Formula & Space group & System & Functional & Remark & p-orbital spin population in the atom's PAW sphere [electrons] \\
\hline
monoclinic ZrO2 & P21/c & Ta on Zr's site next to interstitial O, charge 0, spin 1/2, about C1 symmetry, nucleus: O with 3 Zr at 2.06 to 2.12 Å, 4.4 Å from the atom with the most spin & HSE06 & this charge is never the stable one & 0.014 \\